Simulation summary

According to DFT (r2SCAN), ErV4Al8 (space group I4/mmm) has a cell volume per atom of 17 Å³/atom.